First-principles data

With DFT-PBE, we obtain for Cu substituting for Ni (next to 4 Fe, 4 Ni and 4 Pt) in Fe2Pt3Ni3 in P4mm (16.7% Cu) an electronic density of states near the Fermi level (within about 0.4 eV) of 0.944 states/eV per atom, a spin polarisation in the vicinity of the Fermi level of -50.27 %, a total spin magnetic moment of the cell of 18.11 Bohr magnetons and a largest local magnetic moment (spin contribution) of 3.082 Bohr magnetons. Calculations on trigonal TiTa₃Al₂C₂ in P3m1 with DFT (LDA) yield an electronic density of states near the Fermi level (within about 0.4 eV) of 0.332 states/eV per atom. Calculations on P substituting for C in TiNbC2 in R-3m (1 in 14) with TPSS yield an electronic density of states near the Fermi level (within about 0.4 eV) of 0.336 states/eV per atom. Calculations on monoclinic In₆As₂Sb₃P in Cm with DFT-PBE yield an electronic density of states near the Fermi level (within about 0.4 eV) of 0.386 states/eV per atom. Calculations on neutral interstitial boron (Bᵢ) in orthorhombic NbRu₃Al₂ in Cmmm (24-atom cell) with DFT-PBEsol yield an electronic density of states near the Fermi level (within about 0.4 eV) of 0.191 states/eV per atom. With DFT-r2SCAN, we obtain for a neutral vacant silicon site (Va_Si) (next to 3 Mo, 5 Si and 2 W) in monoclinic ordered W₀.₅Mo₀.₅Si₂ in P2₁/m (24-atom cell) an electronic density of states near the Fermi level (within about 0.4 eV) of 0.366 states/eV per atom. With PBE+D3(BJ), we obtain for trigonal Nb₂W₂S₅Se₃ in P3m1 (remark: doubtful) an electronic density of states near the Fermi level (within about 0.4 eV) of 0.365 states/eV per atom. Calculations on the (11-20) surface of HfAuGa in P-6m2 (8.9 Å film) with vdW-DF2 yield an electronic density of states near the Fermi level (within about 0.4 eV) of 0.783 states/eV per atom. Calculations on tantalum-site hafnium (Hf_Ta) (next to 7 Ge and 3 Si) in monoclinic Ta₃Ge₅Si in C2 (1 in 9) with rVV10 yield an electronic density of states near the Fermi level (within about 0.4 eV) of 0.304 states/eV per atom. With DFT-PBEsol, we obtain for rhodium-site silver (Ag_Rh) in cubic LiRh₂As in Fm3̄m (1 in 16) an electronic density of states near the Fermi level (within about 0.4 eV) of 0.541 states/eV per atom. Calculations on hexagonal Ti₂InC in P6₃/mmc with DFT (LDA) yield an electronic density of states near the Fermi level (within about 0.4 eV) of 0.354 states/eV per atom. Calculations on a neutral vacant aluminum site (Va_Al) in cubic Li₂PdAl in F4̄3m (64-atom cell) with DFT-PBEsol yield an electronic density of states near the Fermi level (within about 0.4 eV) of 0.374 states/eV per atom. With DFT-PBE, we obtain for Ti2CoAl3 in P4mm an electronic density of states near the Fermi level (within about 0.4 eV) of 0.814 states/eV per atom. With DFT-PBE, we obtain for TiMo2RuN2 in Imm2 an electronic density of states near the Fermi level (within about 0.4 eV) of 0.570 states/eV per atom. With DFT-PBEsol, we obtain for NiAs-type PtSn an electronic density of states near the Fermi level (within about 0.4 eV) of 0.347 states/eV per atom. With DFT-PBE, we obtain for silicon-site gallium (Ga_Si) (site 2 of 5) in monoclinic Si₅C₃Ge₂ in Cm (1 in 15) an electronic density of states near the Fermi level (within about 0.4 eV) of 0.175 states/eV per atom. With DFT-r2SCAN, we obtain for a neutral vacant carbon site (Va_C) (next to 2 Ta and 4 Ti) in orthorhombic TiTaC in Imma (24-atom cell) an electronic density of states near the Fermi level (within about 0.4 eV) of 0.659 states/eV per atom. Calculations on a neutral vacant tantalum site (Va_Ta) (site 2 of 2) in monoclinic ordered Ta₀.₆Nb₀.₄C in C2/m (30-atom cell) with DFT-PBEsol yield an electronic density of states near the Fermi level (within about 0.4 eV) of 0.280 states/eV per atom. Calculations on carbon-site boron (B_C) (next to 6 Ti) in trigonal Ti₃NbAl₂C₂ in P3m1 (1 in 8) with DFT-PBE (remark: doubtful: the average over energy may be far from the value at the Fermi level itself, and can even change the other way) yield an electronic density of states near the Fermi level (within about 0.4 eV) of 0.412 states/eV per atom. With SCAN, we obtain for a nanosheet of TaMoS₄ an electronic density of states near the Fermi level (within about 0.4 eV) of 0.396 states/eV per atom. With PBE+D3(BJ), we obtain for Sb substituting for Te (next to 3 Ti) in HfTiSe2Te2 in P3m1 (1 in 8) an electronic density of states near the Fermi level (within about 0.4 eV) of 0.394 states/eV per atom. With optB86b-vdW, we obtain for Hf3ZrTe3S2Se3 in Cm (remark: doubtful) an electronic density of states near the Fermi level (within about 0.4 eV) of 0.150 states/eV per atom. Calculations on niobium-site molybdenum (Mo_Nb) in cubic TiNbCo₄ in F4̄3m (1 in 4) with revPBE yield an electronic density of states near the Fermi level (within about 0.4 eV) of 1.470 states/eV per atom, a spin polarisation in the vicinity of the Fermi level of -9.83 % and a largest local magnetic moment (spin contribution) of 0.412 Bohr magnetons. Calculations on gallium-site aluminum (Al_Ga) in hexagonal LaPt₃Ga₂ in P6/mmm (16.7% Al) with DFT-PBEsol (remark: doubtful) yield an electronic density of states near the Fermi level (within about 0.4 eV) of 0.398 states/eV per atom. Calculations on a neutral vacant lanthanum site (Va_La) in tetragonal LaCuSb₂ in P4/nmm (32-atom cell) with DFT-PBEsol yield an electronic density of states near the Fermi level (within about 0.4 eV) of 0.373 states/eV per atom. With r²SCAN+rVV10, we obtain for P substituting for S (site 4 of 4) in MoReS2Se2 in P1 (1 in 8) an electronic density of states near the Fermi level (within about 0.4 eV) of 0.317 states/eV per atom. With DFT (LDA), we obtain for a neutral vacant manganese site (Va_Mn) in orthorhombic VMnB₄ in Pmmm (24-atom cell) an electronic density of states near the Fermi level (within about 0.4 eV) of 0.429 states/eV per atom, a spin polarisation in the vicinity of the Fermi level of 3.94 %, a total spin magnetic moment of the cell of 3.931 Bohr magnetons and a largest local magnetic moment (spin contribution) of 1.861 Bohr magnetons. With DFT-PBE, we obtain for selenium-site bromine (Br_Se) in tetragonal Cu₃SbSe₄ in I4̄2m (1 in 16) an electronic density of states near the Fermi level (within about 0.4 eV) of 0.445 states/eV per atom. With SCAN, we obtain for Sc substituting for Hf in hcp Hf in P63/mmc (1 in 36) an electronic density of states near the Fermi level (within about 0.4 eV) of 0.791 states/eV per atom. Calculations on orthorhombic CoMnCTe in Pmn2₁ with DFT-PBEsol yield an electronic density of states near the Fermi level (within about 0.4 eV) of 0.618 states/eV per atom, a spin polarisation in the vicinity of the Fermi level of -12.02 % and a largest local magnetic moment (spin contribution) of 2.001 Bohr magnetons. With DFT-PBEsol, we obtain for Hf6ZrTiN8 in Fm-3m an electronic density of states near the Fermi level (within about 0.4 eV) of 0.327 states/eV per atom. With DFT-PBEsol, we obtain for silver-site magnesium (Mg_Ag) (site 4 of 4) in monoclinic Ag₉In₂Sn in P2/m (1 in 18) an electronic density of states near the Fermi level (within about 0.4 eV) of 0.293 states/eV per atom.